crystal  symmetry  theory  result
Ruddlesden-Popper Mn2O7Sr3  -  r²SCAN+U  G 96.1 GPa; elastic modulus 238 GPa; Poisson's ratio 0.24; density ρ 5.56 g/cc; inverse volume compressibility 152 GPa; universal elastic anisotropy (A_U) 0.07
Cs3Nb5O14  P31m  r²SCAN shifted to the HSE06 gap  lowest photon energy with direct absorption coefficient α_dir ≥ 1 μm⁻¹ 5.36 eV; calculated E_onset − E_g 0.17 eV; lowest photon energy with direct absorption coefficient α_dir ≥ 10 μm⁻¹ 5.36 eV; direct absorption coefficient at 589 nm 0.00 per μm; ideal solar cell efficiency for a 0.5 μm thick absorber with direct absorption only 0.0 %
monoclinic Al8GeRh2  C2/m  r2SCAN  intensity reflection coefficient at 450 nm 62 %; intensity reflection coefficient at 550 nm 59 %; intensity reflection coefficient at 633 nm 60 %; intensity reflection coefficient at 650 nm 60 %
tetragonal Ba2CuSn4Zn3  P-4m2  r2SCAN  D(E_F) with spin-orbit interaction 0.27 per eV per atom